Computed values

[rev-vdW-DF2] CH2OH(ads) → HCHO(ads) + H(ads) on NiSi(010) (Ni/Si termination, b < a < c) (remark: not checked against measurements): reaction energy (each species adsorbed separately) = -0.81 eV
[scalar-relativistic LDA] Zr–Pt pair (neutral atoms, isolated), lowest electronic state found, relative to the separated-atom limit (remark: not checked against measurements): interaction energy (0.8 Å apart) = 654.1 eV, interaction energy (0.9 Å apart) = 389.5 eV, interaction energy (1 Å apart) = 234.1 eV